Calculated properties

| Crystal | Symmetry | Theory | Remark | Mixing energy relative to LaCO3F and LaSiO3F in the P-62m structure [meV/atom] |
|---|---|---|---|---|
| La3Si2CO9F3 | Amm2 | hybrid DFT (HSE06) | doubtful: it includes the strain energy of another functional's geometry | 6.466 |